Simulation summary

DFT-r2SCAN gives m-zirconia a shortest Zr–X distance (X any atom) of 2.054 angstrom.